First-principles data

DFT-PBE gives Zr4ZnGeC2 (P-6m2) a DOS within ~0.2 eV of E_F of 0.564 states/eV per atom.
DFT (r2SCAN) gives V (Im-3m) (+1.5% biaxial strain in the (110) plane) a DOS within ~0.2 eV of E_F of 1.677 states/eV per atom, a Fermi velocity averaged over the Fermi surface of 4.057 10⁵ m/s, an E_strain of 2.490 meV per atom and an average of the two in-plane principal stresses (tension taken as positive) of 1.885 GPa.
WC predicts that Cu3PTe4 (I-42m) (+1% biaxial strain in the (100) plane) has a DOS within ~0.2 eV of E_F of 0.267 states/eV per atom.
LDA (VWN) predicts that L12 MnPt3 (Pm-3m) has a DOS within ~0.2 eV of E_F of 0.856 states/eV per atom, a Fermi velocity averaged over the Fermi surface of 3.741 10⁵ m/s, a DOS spin polarization near E_F of 27.65 % and a largest local spin magnetic moment μ_spin of 3.637 Bohr magnetons. Experimentally, MnPt3 (Pm-3m) has an ordered moment of 3.6 μB (Cu3Au type, for Mn, 77 K, neutron diffraction and magnetization).